Calculated properties

| compound | space group | system | method | θD from the mean sound velocity [K] |
|---|---|---|---|---|
| CsKAgF5 | Pmmm | 1 + 1 superlattice | PET-MAD-S 1.6 (machine-learned potential) | 157.6 |